Relaxed structures from a DFT study of Ge on Si's site at the C core of the basal 90° Shockley partial in SiC (P63mc)

They can include metastable forms and reference structures, such as a clean host or a free molecule. Learned potentials proposed many of the starting structures, and made any amorphous part.

The defect in the dipole's cell (C448GeSi447, charge -2), relaxed in r2SCAN:
896
Lattice="19.5527 -20.1928 -1.5565 17.7566 20.1928 1.5522 0 0 12.3107" pbc="T T T"
Si 8.982 -2.381 -0.166
C 17.572 -17.966 -0.023
Si 19.367 -17.345 -0.021
C 19.45 -15.449 -0.019
Si 15.937 -14.797 -0.017
Si 21.242 -14.825 -0.02
C 15.969 -12.907 -0.015
C 21.281 -12.92 -0.018
Si 14.205 -12.277 -0.013
Si 19.512 -12.289 -0.016
Si 24.851 -12.312 -0.021
C 14.206 -10.407 -0.012
C 19.521 -10.396 -0.013
C 24.864 -10.396 -0.015
Si 12.43 -9.794 -0.013
Si 17.743 -9.767 -0.011
Si 23.084 -9.756 -0.014
Si 28.432 -9.763 -0.016
C 12.418 -7.927 -0.017
C 17.724 -7.875 -0.008
C 23.077 -7.844 -0.01
C 28.442 -7.831 -0.01
Si 8.884 -7.337 -0.025
Si 14.175 -7.287 -0.009
Si 19.491 -7.241 -0.008
Si 24.859 -7.199 -0.009
Si 30.235 -7.208 -0.018
C 8.891 -5.49 -0.046
C 14.141 -5.415 -0.005
C 19.441 -5.352 -0.005
C 24.831 -5.285 -0.003
C 30.26 -5.289 -0.023
Si 10.651 -4.887 -0.008
Si 5.415 -4.789 -0.024
Si 15.88 -4.75 -0.003
Si 21.204 -4.706 -0.007
Si 32.082 -4.691 -0.016
Si 26.619 -4.619 0.03
C 10.667 -3.066 0.004
C 5.487 -2.921 -0.031
C 15.789 -2.862 0.003
C 21.092 -2.811 -0.009
C 32.16 -2.785 -0.023
Si 14.001 -2.257 0.01
Si 3.784 -2.22 -0.016
Si 19.27 -2.198 -0.001
Si 24.643 -2.116 0.012
Si 30.374 -2.109 -0.033
C 13.815 -0.372 0.018
C 3.925 -0.329 -0.027
C 19.064 -0.313 0.002
C 35.997 -0.304 -0.017
Si 5.776 0.253 0.037
C 26.564 -2.684 0.09
Si 12.009 0.215 0.076
Si 27.167 0.538 0.369
Ge 9.312 0.17 1.277
C 8.105 -2.958 1.415
Si 25.078 0.536 1.404
C 8.926 2.154 1.44
C 20.223 -17.978 1.521
C 22.114 -15.464 1.52
C 16.802 -15.433 1.52
Si 23.919 -14.853 1.516
Si 18.582 -14.81 1.518
C 13.324 -12.885 1.526
C 18.621 -12.913 1.522
C 23.95 -12.936 1.519
Si 16.856 -12.283 1.523
Si 22.178 -12.296 1.521
C 11.549 -10.414 1.528
C 16.86 -10.4 1.526
C 22.19 -10.393 1.525
C 27.539 -10.407 1.523
Si 9.772 -9.804 1.526
Si 15.085 -9.779 1.528
Si 20.409 -9.762 1.527
Si 25.76 -9.755 1.524
C 9.768 -7.944 1.515
C 15.067 -7.898 1.53
C 20.393 -7.862 1.53
C 25.762 -7.831 1.529
Si 11.536 -7.332 1.528
Si 16.825 -7.258 1.532
Si 22.168 -7.226 1.53
Si 27.549 -7.189 1.534
C 11.526 -5.486 1.53
C 6.271 -5.435 1.513
C 16.778 -5.375 1.536
C 22.121 -5.33 1.532
C 27.557 -5.268 1.545
Si 8.043 -4.819 1.478
Si 13.253 -4.795 1.535
Si 18.529 -4.726 1.535
Si 23.893 -4.676 1.534
Si 29.385 -4.657 1.53
C 2.892 -2.86 1.528
C 13.2 -2.916 1.545
C 18.42 -2.834 1.538
C 23.778 -2.781 1.536
C 29.453 -2.76 1.529
Si 11.427 -2.327 1.542
Si 6.392 -2.242 1.491
Si 16.613 -2.218 1.548
Si 21.94 -2.174 1.535
Si 33.116 -2.175 1.52
C 6.463 -0.445 1.501
C 1.326 -0.314 1.537
C 21.696 -0.292 1.533
C 33.352 -0.282 1.494
Si 3.147 0.297 1.54
Si 19.894 0.328 1.544
Si 35.156 0.335 1.514
Si 29.922 0.393 1.52
C 3.342 2.196 1.533
C 19.724 2.221 1.545
Si 10.727 2.74 1.531
Si 5.177 2.792 1.526
Si 21.466 2.866 1.542
Si 31.854 2.892 1.538
C 5.24 4.704 1.529
C 10.682 4.657 1.538
C 16.064 4.708 1.546
C 21.394 4.751 1.546
C 31.917 4.778 1.539
Si 7.051 5.303 1.515
Si 12.46 5.306 1.545
Si 17.832 5.353 1.545
Si 28.423 5.458 1.546
C 7.074 7.233 1.529
C 12.441 7.224 1.543
C 17.796 7.25 1.544
C 23.118 7.284 1.547
C 28.424 7.32 1.542
Si 10.651 7.848 1.54
Si 16.009 7.867 1.544
Si 21.341 7.892 1.545
Si 26.649 7.918 1.548
C 10.657 9.772 1.542
C 16.006 9.763 1.543
C 21.33 9.769 1.542
C 26.643 9.776 1.54
Si 14.229 10.4 1.543
Si 19.559 10.401 1.542
Si 24.868 10.392 1.541
C 14.252 12.308 1.544
C 19.574 12.29 1.541
C 24.868 12.256 1.535
Si 16.042 12.93 1.543
Si 21.352 12.91 1.538
C 16.096 14.824 1.543
C 21.392 14.786 1.536
Si 17.896 15.454 1.542
C 18.001 17.348 1.543
Si 16.255 17.995 1.542
Si 27.661 -2.094 1.605
C 11.262 -0.464 1.563
C 16.398 -0.334 1.563
Si 14.559 0.27 1.595
C 14.376 2.169 1.559
C 30.078 2.287 1.554
C 24.908 2.387 1.551
Si 16.143 2.814 1.552
Si 26.659 2.992 1.6
C 26.662 4.846 1.572
Si 23.144 5.407 1.551
C 28.152 -0.24 1.735
C 8.914 -0.569 2.915
Si 8.887 -7.327 3.048
C 8.894 -5.475 3.03
Si 8.922 -2.335 2.985
Si 24.684 -2.119 3.044
C 24.411 -0.237 3.001
C 30.814 -0.25 3.01
Si 5.833 0.235 3.039
Si 32.558 0.359 3.045
Si 7.931 2.712 3
C 7.949 4.649 3.04
C 17.567 -17.964 3.056
Si 19.362 -17.341 3.056
C 19.447 -15.446 3.058
Si 15.947 -14.783 3.06
Si 21.239 -14.823 3.056
C 15.975 -12.899 3.063
C 21.279 -12.918 3.059
Si 14.207 -12.279 3.066
Si 19.51 -12.288 3.061
Si 24.853 -12.312 3.056
C 14.208 -10.409 3.068
C 19.52 -10.396 3.065
C 24.866 -10.396 3.062
Si 12.433 -9.798 3.067
Si 17.742 -9.768 3.067
Si 23.084 -9.756 3.064
Si 28.432 -9.762 3.064
C 12.423 -7.935 3.065
C 17.722 -7.876 3.07
C 23.077 -7.844 3.067
C 28.442 -7.83 3.073
Si 14.175 -7.287 3.069
Si 19.49 -7.242 3.07
Si 24.859 -7.2 3.068
Si 30.235 -7.207 3.074
C 14.142 -5.416 3.074
C 19.439 -5.353 3.074
C 24.833 -5.288 3.069
C 30.262 -5.29 3.081
Si 10.651 -4.855 3.062
Si 5.43 -4.778 3.056
Si 15.877 -4.748 3.077
Si 21.201 -4.708 3.072
Si 32.088 -4.698 3.07
Si 26.622 -4.621 3.074
C 10.655 -3.011 3.079
C 5.524 -2.907 3.055
C 15.781 -2.858 3.086
C 21.084 -2.816 3.073
C 32.179 -2.803 3.072
C 26.572 -2.688 3.077
Si 3.811 -2.222 3.063
Si 13.983 -2.249 3.097
Si 19.265 -2.199 3.078
Si 30.411 -2.113 3.065
C 3.976 -0.334 3.093
C 19.05 -0.316 3.077
C 35.99 -0.302 3.065
Si 0.498 0.321 3.079
Si 17.244 0.307 3.091
Si 22.554 0.361 3.051
C 6.068 2.148 3.052
C 11.635 2.099 3.102
C 17.068 2.202 3.087
C 22.353 2.247 3.083
C 32.704 2.254 3.07
C 27.522 2.376 3.146
Si 2.487 2.827 3.077
Si 13.429 2.756 3.098
Si 18.819 2.842 3.082
Si 24.068 2.931 3.101
Si 34.481 2.869 3.067
Si 29.273 2.998 3.089
C 13.368 4.669 3.086
C 18.739 4.73 3.083
C 24.028 4.802 3.101
C 29.297 4.849 3.08
Si 9.753 5.272 3.073
Si 15.147 5.325 3.085
Si 20.497 5.375 3.083
Si 25.78 5.447 3.106
Si 31.067 5.435 3.078
C 9.756 7.209 3.079
C 15.119 7.234 3.083
C 20.462 7.264 3.083
C 25.768 7.311 3.091
Si 7.976 7.86 3.072
Si 13.329 7.856 3.083
Si 18.681 7.88 3.082
Si 23.993 7.909 3.086
Si 29.308 7.918 3.082
C 13.331 9.766 3.083
C 18.673 9.767 3.081
C 23.984 9.773 3.08
Si 11.552 10.416 3.081
Si 16.899 10.4 3.081
Si 22.215 10.402 3.08
C 11.569 12.343 3.084
C 16.921 12.298 3.081
C 22.224 12.281 3.077
Si 13.367 12.95 3.081
Si 18.705 12.925 3.08
Si 24 12.893 3.073
C 18.757 14.812 3.079
C 13.411 14.85 3.081
Si 20.549 15.443 3.077
Si 15.224 15.467 3.081
C 15.325 17.365 3.08
Si 18.916 17.985 3.083
C 13.702 -0.376 3.154
Si 11.739 0.178 3.207
Si 27.872 0.564 3.44
Si 8.432 0.205 4.402
C 8.094 -3.008 4.534
Si 29.965 0.539 4.467
C 8.796 2.099 4.547
C 20.22 -17.975 4.592
Si 22.033 -17.358 4.592
C 22.112 -15.459 4.593
C 16.799 -15.435 4.598
Si 18.58 -14.809 4.597
Si 23.916 -14.85 4.588
C 13.321 -12.892 4.605
C 18.62 -12.912 4.6
C 23.949 -12.934 4.594
Si 16.855 -12.282 4.603
Si 22.177 -12.295 4.597
C 11.55 -10.415 4.606
C 16.86 -10.4 4.606
C 22.19 -10.392 4.602
C 27.538 -10.407 4.6
Si 9.773 -9.806 4.6
Si 15.084 -9.777 4.607
Si 20.409 -9.761 4.604
Si 25.76 -9.754 4.602
C 9.769 -7.948 4.588
C 15.066 -7.896 4.61
C 20.394 -7.86 4.608
C 25.761 -7.828 4.607
Si 11.535 -7.332 4.6
Si 16.825 -7.257 4.61
Si 22.171 -7.223 4.607
Si 27.545 -7.179 4.612
C 6.269 -5.451 4.592
C 11.523 -5.481 4.604
C 16.777 -5.374 4.615
C 22.128 -5.325 4.609
C 27.535 -5.244 4.624
Si 8.04 -4.854 4.57
Si 13.255 -4.802 4.616
Si 18.528 -4.727 4.614
Si 23.905 -4.669 4.607
Si 29.339 -4.606 4.606
C 2.897 -2.858 4.604
C 13.203 -2.926 4.635
C 18.418 -2.835 4.618
C 23.812 -2.765 4.599
C 29.335 -2.632 4.601
Si 6.418 -2.267 4.586
Si 16.614 -2.218 4.624
Si 21.952 -2.172 4.604
Si 33.126 -2.175 4.602
C 1.35 -0.313 4.625
C 16.412 -0.334 4.633
C 21.696 -0.292 4.581
C 33.352 -0.283 4.599
Si 3.186 0.299 4.636
Si 14.588 0.276 4.647
Si 19.892 0.328 4.605
Si 35.153 0.336 4.606
Si 25.118 0.387 4.6
C 3.361 2.194 4.62
C 14.392 2.173 4.632
C 19.719 2.22 4.619
C 24.955 2.285 4.632
C 30.136 2.389 4.617
Si 10.668 2.674 4.617
Si 5.204 2.775 4.609
Si 16.152 2.818 4.626
Si 21.459 2.866 4.618
Si 31.887 2.936 4.611
C 10.653 4.62 4.62
C 5.251 4.691 4.611
C 16.069 4.711 4.623
C 21.392 4.752 4.622
C 26.66 4.833 4.648
C 31.937 4.807 4.614
Si 7.06 5.294 4.594
Si 12.445 5.288 4.621
Si 17.835 5.355 4.621
Si 23.138 5.419 4.627
Si 28.423 5.447 4.629
C 7.077 7.227 4.608
C 12.434 7.214 4.621
C 17.798 7.251 4.621
C 23.114 7.293 4.624
C 28.424 7.314 4.623
Si 10.65 7.85 4.617
Si 16.011 7.867 4.62
Si 21.339 7.896 4.621
Si 26.65 7.917 4.626
C 10.657 9.773 4.619
C 16.007 9.764 4.62
C 21.329 9.772 4.618
C 26.644 9.774 4.617
Si 14.229 10.403 4.62
Si 19.56 10.403 4.619
Si 24.87 10.394 4.617
C 14.252 12.311 4.62
C 19.577 12.293 4.618
C 24.871 12.261 4.61
Si 16.043 12.932 4.619
Si 21.356 12.915 4.615
C 16.096 14.825 4.619
C 21.402 14.794 4.614
Si 17.897 15.455 4.618
C 18.002 17.351 4.621
Si 16.254 17.995 4.62
Si 11.428 -2.382 4.651
Si 27.38 -2.065 4.672
C 6.616 -0.378 4.653
Si 26.665 2.973 4.674
C 26.893 -0.233 4.798
C 11.04 -0.559 4.906
C 9.497 -0.55 5.676
Si 8.985 -2.38 6.019
C 17.568 -17.964 6.129
Si 19.361 -17.34 6.13
C 19.447 -15.446 6.134
Si 15.937 -14.797 6.138
Si 21.238 -14.821 6.132
C 15.969 -12.907 6.141
C 21.279 -12.916 6.136
Si 14.205 -12.278 6.142
Si 19.51 -12.288 6.139
Si 24.85 -12.308 6.133
C 14.206 -10.407 6.144
C 19.52 -10.395 6.142
C 24.864 -10.394 6.139
Si 12.43 -9.795 6.146
Si 17.742 -9.766 6.144
Si 23.083 -9.755 6.141
Si 28.432 -9.762 6.14
C 12.418 -7.927 6.147
C 17.723 -7.875 6.148
C 23.077 -7.843 6.145
C 28.442 -7.83 6.146
Si 8.887 -7.351 6.126
Si 19.491 -7.241 6.147
Si 24.859 -7.198 6.146
Si 30.235 -7.207 6.137
C 8.898 -5.511 6.107
C 30.26 -5.289 6.132
Si 5.421 -4.796 6.125
Si 21.204 -4.706 6.148
Si 32.081 -4.691 6.139
C 5.504 -2.913 6.119
C 21.091 -2.811 6.146
C 32.159 -2.785 6.132
Si 3.801 -2.23 6.146
Si 30.373 -2.109 6.122
C 24.234 -0.261 6.103
C 36 -0.303 6.137
C 30.634 -0.217 6.074
Si 0.492 0.323 6.147
Si 22.49 0.351 6.13
Si 32.489 0.37 6.116
C 32.691 2.255 6.148
Si 7.951 2.723 6.111
Si 34.475 2.867 6.147
C 7.953 4.653 6.138
Si 7.975 7.862 6.149
Si 23.998 12.882 6.149
Si 14.174 -7.285 6.15
C 14.139 -5.412 6.158
C 19.441 -5.352 6.15
C 24.831 -5.285 6.152
Si 10.652 -4.893 6.151
Si 15.879 -4.749 6.157
Si 26.619 -4.619 6.185
C 10.665 -3.069 6.177
C 15.786 -2.86 6.167
C 26.564 -2.684 6.245
Si 13.997 -2.256 6.174
Si 19.269 -2.198 6.153
Si 24.643 -2.115 6.167
C 13.8 -0.37 6.202
C 4.045 -0.339 6.202
C 19.062 -0.313 6.156
Si 5.935 0.244 6.234
Si 17.243 0.309 6.171
C 6.092 2.148 6.175
C 11.688 2.115 6.163
C 17.067 2.203 6.168
C 22.344 2.247 6.153
C 27.511 2.354 6.225
Si 13.458 2.785 6.163
Si 18.821 2.84 6.162
Si 24.062 2.936 6.154
Si 29.265 2.946 6.172
C 13.38 4.685 6.162
C 18.739 4.729 6.161
C 24.026 4.804 6.158
C 29.29 4.818 6.166
Si 9.755 5.278 6.152
Si 15.155 5.334 6.16
Si 20.498 5.375 6.161
Si 25.78 5.444 6.18
Si 31.061 5.424 6.156
C 9.757 7.212 6.156
C 15.122 7.238 6.16
C 20.463 7.264 6.16
C 25.768 7.31 6.167
Si 13.331 7.856 6.157
Si 18.682 7.88 6.159
Si 23.993 7.908 6.162
Si 29.309 7.919 6.159
C 13.333 9.764 6.158
C 18.673 9.767 6.158
C 23.984 9.772 6.156
Si 11.555 10.412 6.159
Si 16.899 10.4 6.158
Si 22.214 10.399 6.156
C 11.574 12.332 6.162
C 16.921 12.299 6.158
C 22.222 12.276 6.154
Si 13.37 12.947 6.161
Si 18.705 12.925 6.156
C 13.417 14.847 6.163
C 18.758 14.813 6.156
Si 20.55 15.443 6.152
Si 15.227 15.466 6.159
C 15.331 17.363 6.16
Si 18.92 17.985 6.16
Si 11.997 0.214 6.266
Si 27.167 0.538 6.525
Si 9.426 0.199 7.428
C 8.075 -3.034 7.548
Si 8.035 -4.875 7.625
C 33.347 -0.282 7.645
Si 25.077 0.536 7.559
C 8.967 2.1 7.6
C 20.213 -17.976 7.668
Si 22.025 -17.356 7.668
C 22.108 -15.457 7.67
C 16.802 -15.434 7.675
Si 18.582 -14.809 7.674
Si 23.912 -14.845 7.666
C 13.324 -12.886 7.682
C 18.621 -12.912 7.677
C 23.948 -12.931 7.671
Si 16.856 -12.283 7.679
Si 22.175 -12.294 7.675
C 11.549 -10.416 7.685
C 16.86 -10.4 7.682
C 22.189 -10.391 7.68
C 27.539 -10.406 7.678
Si 9.773 -9.807 7.682
Si 15.085 -9.779 7.684
Si 20.408 -9.762 7.682
Si 25.76 -9.754 7.679
C 9.768 -7.947 7.674
C 15.068 -7.898 7.686
C 20.393 -7.862 7.685
C 25.762 -7.83 7.684
Si 11.533 -7.327 7.689
Si 16.826 -7.258 7.688
Si 22.168 -7.225 7.685
Si 27.549 -7.189 7.689
C 6.259 -5.454 7.668
C 11.517 -5.472 7.699
C 16.78 -5.374 7.693
C 22.122 -5.33 7.687
C 27.557 -5.268 7.701
Si 13.247 -4.789 7.696
Si 18.531 -4.726 7.691
Si 23.894 -4.676 7.689
Si 29.385 -4.657 7.685
C 2.887 -2.868 7.677
C 13.18 -2.901 7.714
C 18.422 -2.834 7.694
C 23.779 -2.781 7.691
C 29.452 -2.76 7.685
Si 6.378 -2.352 7.672
Si 11.404 -2.312 7.708
Si 16.618 -2.217 7.704
Si 21.942 -2.174 7.689
Si 33.114 -2.175 7.674
C 1.327 -0.314 7.685
C 16.405 -0.332 7.721
C 21.697 -0.292 7.687
Si 3.142 0.305 7.692
Si 19.897 0.329 7.698
Si 35.148 0.336 7.663
Si 29.921 0.393 7.675
C 3.34 2.2 7.687
C 14.384 2.177 7.717
C 19.725 2.221 7.7
C 30.078 2.287 7.71
C 24.908 2.387 7.706
Si 5.175 2.797 7.683
Si 10.75 2.751 7.69
Si 16.151 2.819 7.707
Si 21.466 2.867 7.696
Si 31.854 2.892 7.693
C 5.24 4.704 7.684
C 10.686 4.661 7.696
C 16.067 4.712 7.702
C 21.395 4.751 7.701
C 26.662 4.846 7.728
C 31.917 4.778 7.694
Si 7.051 5.308 7.669
Si 12.465 5.311 7.7
Si 17.835 5.355 7.7
Si 23.144 5.407 7.706
Si 28.423 5.457 7.701
C 7.073 7.235 7.685
C 12.442 7.226 7.698
C 17.798 7.252 7.698
C 23.118 7.284 7.702
C 28.424 7.32 7.698
Si 10.652 7.851 7.696
Si 16.011 7.869 7.699
Si 21.341 7.892 7.699
Si 26.649 7.918 7.704
C 10.657 9.773 7.698
C 16.007 9.765 7.698
C 21.33 9.768 7.695
C 26.644 9.775 7.696
Si 14.229 10.4 7.698
Si 19.56 10.401 7.696
Si 24.868 10.389 7.695
C 14.252 12.308 7.699
C 19.575 12.29 7.695
C 24.868 12.253 7.689
Si 16.043 12.93 7.697
Si 21.353 12.909 7.692
C 16.097 14.824 7.697
C 21.396 14.787 7.69
Si 17.896 15.453 7.695
C 18.002 17.347 7.695
Si 16.256 17.995 7.696
Si 27.66 -2.094 7.76
C 11.186 -0.423 7.806
Si 14.58 0.282 7.751
Si 26.659 2.992 7.756
C 6.744 -0.517 7.883
C 28.152 -0.24 7.891
C 8.264 -0.526 8.651
Si 8.804 -2.354 9.091
Si 7.933 2.714 9.141
C 17.566 -17.965 9.211
Si 19.361 -17.343 9.211
C 19.446 -15.447 9.213
Si 15.947 -14.784 9.216
Si 21.238 -14.822 9.212
C 15.975 -12.9 9.219
C 21.279 -12.918 9.214
Si 14.207 -12.279 9.222
Si 19.51 -12.289 9.217
Si 24.851 -12.311 9.211
C 14.207 -10.409 9.223
C 19.52 -10.396 9.22
C 24.865 -10.396 9.217
Si 12.432 -9.797 9.223
Si 17.742 -9.768 9.222
Si 23.084 -9.756 9.219
Si 28.432 -9.762 9.22
C 12.423 -7.933 9.221
C 17.723 -7.877 9.225
C 23.077 -7.844 9.223
C 28.442 -7.83 9.228
Si 8.885 -7.337 9.208
Si 14.176 -7.286 9.224
Si 19.491 -7.242 9.225
Si 24.859 -7.2 9.223
Si 30.235 -7.208 9.229
C 8.882 -5.484 9.188
C 14.142 -5.413 9.228
C 19.44 -5.353 9.229
C 24.833 -5.289 9.224
C 30.262 -5.29 9.237
Si 5.413 -4.809 9.216
Si 10.62 -4.832 9.218
Si 15.879 -4.748 9.232
Si 21.202 -4.708 9.227
Si 32.088 -4.698 9.225
Si 26.622 -4.621 9.23
C 5.491 -2.936 9.215
C 10.577 -2.944 9.232
C 15.783 -2.857 9.241
C 21.087 -2.816 9.228
C 32.179 -2.803 9.227
C 26.572 -2.688 9.232
Si 3.781 -2.243 9.218
Si 19.27 -2.199 9.233
Si 24.684 -2.119 9.199
Si 30.411 -2.113 9.221
C 3.946 -0.345 9.23
C 19.057 -0.315 9.23
C 30.814 -0.25 9.165
C 35.975 -0.302 9.21
C 24.411 -0.237 9.156
Si 0.474 0.323 9.219
Si 17.257 0.311 9.246
Si 22.554 0.361 9.206
Si 32.558 0.359 9.2
C 6.052 2.138 9.205
C 17.073 2.205 9.243
C 22.353 2.248 9.238
C 32.704 2.253 9.225
Si 18.823 2.844 9.237
Si 34.48 2.869 9.222
Si 29.273 2.998 9.245
C 7.946 4.645 9.189
C 13.376 4.681 9.242
C 18.741 4.732 9.238
C 29.297 4.849 9.236
Si 9.752 5.273 9.228
Si 15.153 5.333 9.242
Si 20.498 5.376 9.238
Si 31.068 5.434 9.233
C 9.754 7.209 9.234
C 15.121 7.238 9.239
C 20.463 7.264 9.237
C 25.768 7.311 9.247
Si 7.974 7.862 9.227
Si 13.33 7.857 9.239
Si 18.682 7.88 9.237
Si 23.993 7.907 9.241
Si 29.309 7.917 9.238
C 13.331 9.766 9.238
C 18.673 9.767 9.235
C 23.984 9.771 9.235
Si 11.552 10.417 9.237
Si 16.899 10.4 9.236
Si 22.212 10.396 9.234
C 11.568 12.343 9.239
C 16.92 12.298 9.236
C 22.219 12.273 9.232
Si 13.367 12.95 9.237
Si 18.703 12.922 9.234
Si 23.993 12.876 9.227
C 18.755 14.809 9.233
C 13.411 14.85 9.236
Si 20.545 15.434 9.23
Si 15.223 15.466 9.235
C 15.322 17.364 9.232
Si 18.911 17.982 9.233
Si 13.989 -2.249 9.254
C 13.726 -0.367 9.31
Si 5.749 0.24 9.263
C 11.665 2.119 9.263
C 27.523 2.376 9.302
Si 13.45 2.778 9.258
Si 24.068 2.931 9.256
C 24.028 4.802 9.256
Si 25.78 5.446 9.262
Si 11.841 0.214 9.382
Si 27.872 0.564 9.596
Si 8.302 0.202 10.467
Si 29.966 0.539 10.624
C 20.219 -17.978 10.748
Si 22.032 -17.362 10.748
C 22.112 -15.461 10.748
Si 23.915 -14.849 10.745
C 23.949 -12.933 10.749
C 9.767 -7.944 10.748
C 11.515 -5.465 10.747
Si 8.019 -4.86 10.723
C 8.047 -3.009 10.673
C 21.697 -0.292 10.737
C 8.777 2.076 10.679
Si 7.053 5.295 10.746
C 16.8 -15.436 10.755
Si 18.582 -14.811 10.754
C 13.321 -12.892 10.76
C 18.621 -12.914 10.756
Si 16.856 -12.283 10.759
Si 22.177 -12.295 10.753
C 11.549 -10.414 10.76
C 16.861 -10.4 10.761
C 22.19 -10.392 10.758
C 27.538 -10.408 10.755
Si 9.772 -9.804 10.758
Si 15.085 -9.777 10.761
Si 20.409 -9.761 10.759
Si 25.76 -9.755 10.757
C 15.068 -7.897 10.763
C 20.395 -7.86 10.763
C 25.761 -7.829 10.762
Si 11.531 -7.323 10.751
Si 16.826 -7.258 10.764
Si 22.171 -7.223 10.763
Si 27.544 -7.18 10.768
C 6.257 -5.462 10.75
C 16.78 -5.375 10.768
C 22.129 -5.325 10.765
C 27.535 -5.244 10.78
Si 13.253 -4.801 10.767
Si 18.531 -4.727 10.768
Si 23.905 -4.669 10.762
Si 29.339 -4.606 10.762
C 2.879 -2.866 10.756
C 13.194 -2.925 10.777
C 18.423 -2.835 10.771
C 23.813 -2.766 10.754
C 29.335 -2.632 10.757
Si 11.421 -2.368 10.798
Si 6.364 -2.289 10.76
Si 16.622 -2.218 10.778
Si 21.953 -2.172 10.76
Si 33.126 -2.176 10.757
Si 27.38 -2.065 10.827
C 6.54 -0.396 10.802
C 1.304 -0.314 10.754
C 16.428 -0.332 10.782
C 33.351 -0.283 10.755
Si 3.11 0.305 10.765
Si 14.617 0.284 10.804
Si 19.894 0.328 10.761
Si 35.151 0.335 10.76
Si 25.117 0.387 10.755
C 3.337 2.2 10.757
C 14.401 2.18 10.789
C 19.72 2.221 10.775
C 24.955 2.285 10.788
C 30.136 2.389 10.773
Si 10.67 2.67 10.774
Si 5.177 2.794 10.759
Si 16.159 2.823 10.783
Si 21.46 2.866 10.774
Si 31.888 2.935 10.767
Si 26.665 2.973 10.829
C 10.647 4.616 10.774
C 5.24 4.702 10.756
C 16.072 4.714 10.779
C 21.392 4.752 10.777
C 26.66 4.833 10.803
C 31.937 4.806 10.77
Si 12.444 5.288 10.778
Si 17.837 5.357 10.777
Si 23.138 5.419 10.783
Si 28.423 5.447 10.785
C 7.075 7.228 10.76
C 12.432 7.213 10.776
C 17.799 7.252 10.776
C 23.114 7.292 10.78
C 28.424 7.313 10.778
Si 10.648 7.849 10.773
Si 16.012 7.869 10.777
Si 21.338 7.894 10.777
Si 26.65 7.916 10.783
C 10.656 9.772 10.775
C 16.007 9.765 10.775
C 21.328 9.769 10.774
C 26.644 9.774 10.774
Si 14.229 10.403 10.776
Si 19.558 10.4 10.775
Si 24.869 10.389 10.773
C 14.251 12.311 10.776
C 19.572 12.288 10.773
C 24.868 12.255 10.767
Si 16.042 12.93 10.775
Si 21.349 12.904 10.771
C 16.094 14.824 10.774
C 21.389 14.781 10.769
Si 17.893 15.453 10.772
C 17.995 17.348 10.77
Si 16.247 17.995 10.771
C 11.032 -0.539 10.994
C 26.892 -0.233 10.953
C 9.492 -0.603 11.602
C 30.636 -0.217 12.23
C 24.234 -0.261 12.26
Si 0.489 0.32 12.305
Si 17.245 0.308 12.329
Si 22.49 0.351 12.287
Si 32.492 0.37 12.273
C 11.683 2.114 12.312
C 6.046 2.16 12.297
C 17.068 2.202 12.325
C 22.344 2.247 12.309
C 32.693 2.255 12.304
Si 7.911 2.711 12.256
Si 13.454 2.785 12.319
Si 18.821 2.84 12.318
Si 24.062 2.935 12.31
Si 29.265 2.946 12.328
Si 34.477 2.865 12.305
C 7.941 4.649 12.283
C 13.378 4.685 12.316
C 18.739 4.729 12.317
C 24.026 4.804 12.314
C 29.29 4.818 12.322
Si 9.747 5.272 12.308
Si 15.153 5.333 12.316
Si 20.498 5.374 12.317
Si 25.78 5.444 12.336
Si 31.061 5.423 12.311
C 9.754 7.209 12.311
C 15.122 7.238 12.315
C 20.463 7.264 12.316
C 25.768 7.309 12.323
Si 7.974 7.859 12.304
Si 13.33 7.854 12.314
Si 18.681 7.879 12.316
Si 23.993 7.908 12.319
Si 29.308 7.919 12.314
C 13.333 9.763 12.313
C 18.672 9.766 12.314
C 23.984 9.772 12.313
Si 11.554 10.411 12.314
Si 16.898 10.399 12.315
Si 22.212 10.396 12.313
C 11.574 12.331 12.317
C 16.919 12.297 12.314
C 22.218 12.272 12.31
Si 13.37 12.947 12.317
Si 18.702 12.922 12.313
Si 23.993 12.874 12.307
C 13.417 14.847 12.318
C 18.752 14.809 12.311
Si 20.542 15.437 12.309
Si 15.226 15.466 12.315
C 15.33 17.363 12.315
Si 18.905 17.983 12.31
C 27.511 2.354 12.381
